Task: estimate the HSE06 + transition-state theory with r2SCAN prefactors result for oxygen vacancy in amorphous indium–tungsten oxide (In:W atomic ratio 14:1) (mean over sites) (remark: a learned potential made the glass; not checked against measurements; leaves out hops that are too fast for the theory, which lowers the mean).
Answer: log10(k/s⁻¹) for the lowest-barrier vacancy jump at 100 °C, q = +2 4.5, log10(k/s⁻¹) for the lowest-barrier vacancy jump at 250 °C, q = +2 6.8 and log10(k/s⁻¹) for the lowest-barrier vacancy jump at 400 °C, q = +2 8.2

Task: estimate the r2SCAN+rVV10 on rev-vdW-DF2 geometries result for an ordered monolayer of the sulfonic acid C12H26O3S (R-SO3H → RSO3* + ½ H2, R = dodecyl) on bare Ta(110) substrate (4.35 molecules per nm², 1 per cell) (remark: this kind of calculation missed its lab check; such changes were mostly too negative).
Answer: change in work function after coating (Δφ) -3.73 eV

Q: What does PBEsol on HSE06 geometries give for a Ru-for-Zr substitution (RuZr) in monoclinic zirconia in P2_1/c, #14 (charge +1, spin 3/2, about C1 symmetry, nucleus: Zr with 7 O at 2.05 to 2.33 Å, 3.37 Å from the atom with the most spin)?
A: The N↑ − N↓ in the atom's Voronoi cell is 0.009 electrons.

Q: What does rev-vdW-DF2 give for an ordered monolayer of the amine C12H27N (R-NH2 → RNH2*, R = dodecyl) on bare (110)-oriented RuO2 surface (5.1 molecules per nm², 2 per cell) (remark: this kind of calculation missed its lab check; r2SCAN+rVV10's magnetism here may be an artefact; not every molecule is bonded to the surface; without spin, though the layer may be magnetic)?
A: The film thickness from the topmost atom of the uncoated substrate to the topmost atom of the monolayer, ignoring hydrogen is 15.3 Å.

Q: What does r²SCAN give for an O atom (bonded to 4 In; 3.80 Å from the defect) at interstitial H (charge -1; as H on metal; nearest metals Zn at 1.7 Å, In at 1.8 Å, Ga at 2.8 Å, In at 3.3 Å and In at 3.4 Å) in amorphous 4:1:1 indium-gallium-zinc oxide (remark: not checked against measurements; a learned potential made the glass; usually not the lowest form at this charge; without the cell's charged background, about 0.2 eV higher per unit of positive charge; with the core hole its sign may differ)?
A: The initial-state O 1s core-level binding energy shift relative to the O average in the defect-free film is -0.19 eV and the initial-state chemical shift of the O 1s XPS binding energy from the same atom's defect-free value is 0.19 eV.

Q: What does GGA-PBEsol give for ZnO in P63mc (wurtzite structure, under a constant hydrostatic pressure of 4 GPa, in tension along [2-1-10], other stresses relaxed, stress and strain counted from the hydrostatic state) (remark: not checked against measurements)?
A: The ideal strength in tension (first peak of the true stress vs. strain curve) is 13.4 GPa and the engineering strain corresponding to the ideal tensile strength is 16.4 %.

Q: What does DFT-LDA give for the PtSSe-on-PtS2 bilayer with the PtSSe layer ordered Se-Pt-S upward, in the intermediate stacking midway between AbC AcB and AbC BaC (sites lettered from the bottom, anions in capitals, strained to a common lattice) (remark: not checked against measurements)?
A: The stacking energy ΔE_stack relative to the AbC AcB registry is 40.16 meV per unit cell, the interlayer distance between facing atomic planes is 2.860 Å and the dipole potential step (upper vacuum relative to lower vacuum) is -487.2 mV.

Task: estimate the ωB97M(2) with measured sublimation enthalpies result for the reaction WO2Cl2(g) + 3/8 (CH3)2NNH2(g) → W(s) + 3/4 CO2(g) + 3/8 N2(g) + 2 HCl(g) + 1/2 H2O(g) (remark: the same calculation in ωB97M-V missed its lab check).
Answer: reaction enthalpy at 298 K 1.19 eV

Task: estimate the r²SCAN result for an O atom (bonded to 2 In and 2 Zn; 2.48 Å from the defect) at interstitial H (charge -1; as a hydroxyl; nearest metals Zn at 2.2 Å, In at 2.5 Å, Zn at 2.5 Å, Zn at 2.6 Å and Zn at 2.7 Å) in amorphous In-Zn oxide (In:Zn = 1:2) (remark: not checked against measurements; a learned potential made the glass; it may ionize in a larger cell; metals trap two of the electrons, and in HSE06 such forms are almost never as stable as charge +1; includes a lasting rearrangement of the glass; without the cell's charged background, about 0.2 eV higher per unit of positive charge; with the core hole its sign may differ).
Answer: initial-state O 1s core-level binding energy shift relative to the O average in the defect-free film -0.23 eV and initial-state chemical shift of the O 1s XPS binding energy from the same atom's defect-free value -0.44 eV

Q: What does r2SCAN+rVV10 give for the band of the symmetric Hf-O stretch of OH bonded to Hf (mixed with the bend of OH bonded to Hf; antisymmetric Al-O stretch of OH bonded to two Al; one mode per cell) at the reacting site after the step O-H* + O-Hf(OH)3* → (O)2Hf(OH)2* + H2O (earlier: HfCl4 binds at O-H and loses Cl as HCl, then H2O replaces the grafted group's Cl with OH, releasing HCl (three times)) on hydroxylated α-Al2O3(0001) (15.3 bridging OH/nm²) (1.4 nm² cell) (remark: such values missed their lab check in r2SCAN+rVV10; the product may have lower forms; less sure, as it couples to atoms that were held)?
A: The harmonic frequency is 615 cm-1.

Task: estimate the r²SCAN result for a Ga atom (bonded to 5 O; 3.84 Å from the defect) at an O vacancy holding one H (charge -1; as H on metal; the missing O was bonded to 1 In, 1 Ga and 1 Zn; nearest metals In at 1.8 Å, Zn at 2.1 Å, Ga at 2.3 Å, In at 3.2 Å and In at 3.3 Å) in amorphous 2:3:1 indium-gallium-zinc oxide (remark: not checked against measurements; a learned potential made the glass; it may ionize in a larger cell; metals trap two of the electrons, and in HSE06 such forms are almost never as stable as charge +1; includes a lasting rearrangement of the glass; without the cell's charged background, about 0.2 eV higher per unit of positive charge; with the core hole its sign may differ).
Answer: initial-state Ga 1s core-level binding energy shift relative to the Ga average in the defect-free film 0.25 eV and initial-state chemical shift of the Ga 1s XPS binding energy from the same atom's defect-free value -0.16 eV

Task: estimate the HSE06 on r2SCAN geometries result for W_Si at a 30° Si-core Shockley partial on the (0001) basal plane of silicon carbide in P6_3mc, #186 (4H polytype, Burgers vector 1/3⟨1-100⟩, line along ⟨11-20⟩, glide plane (0001), core structure: glide set, with its core atoms paired along the line, one defect per 12.3 Å of line) (remark: not checked against measurements).
Answer: Fermi level above the bulk VBM at which the defect in the bulk changes between charge states 0 and -1 3.13 eV

Q: What does HSE give for Be on B's site next to Be on B's site in h-BN in P63/mmc (at the measured lattice, charge +1, spin 3/2, about C1 symmetry, nucleus: B with 3 N at 1.42 to 1.45 Å, 3.12 Å from the atom with the most spin)?
A: The ¹¹B nuclear quadrupole coupling eQV_zz/h is 3.68 MHz, the nuclear quadrupole coupling asymmetry η is 0.12, the N↑ − N↓ in the atom's Voronoi cell is -0.027 electrons, the s-orbital spin population in the atom's PAW sphere is -0.006 electrons and the N_p↑ − N_p↓ in the atom's PAW sphere is -0.029 electrons.

Task: estimate the r²SCAN result for an added Ti atom in vanadium nitride in P-6m2, #187 (having taken the site of one V, which it pushed off).
Answer: Ti Bader charge 1.66 e, atomic magnetic moment of titanium 0 μB, defect relaxation volume 21.4 Å3, closest Ti-N contact 2.05 Å and closest Ti-V contact 2.63 Å

Q: What does harmonic transition-state theory on RPBE//rev-vdW-DF2 give for the reaction MoH2Cp2* → MoHCp2* + H* on Mo(110) precovered with 10.3 CO per nm² (1.75 nm² cell) (remark: any barrier to entering the layer is left out; may be too fast, as any rise to the separated fragments isn't counted)?
A: The log10(reaction probability per collision from the gas) at 300 °C, site blocking by the layer ignored is -32.7.

Q: What does GGA-PBEsol give for the band of the wag of SiH2 bonded to two O (mixed with the antisymmetric Si-O stretch of O bonded to Ga and Si; one mode per cell) at the reacting site after the step O-H* + O-SiH3* → (O)2SiH2* + H2 (earlier: SiH3(NiPr2) binds at O-H and loses NiPr2 as HNiPr2) on amorphous InGaZnO4 with 6.9 OH per nm² (1.2 nm² cell) (remark: not checked against measurements; one small patch, and a learned potential made the glass; the product may have lower forms; rough, from few k-points)?
A: The infrared band strength per cell, summed over the two in-plane axes is 320 km/mol.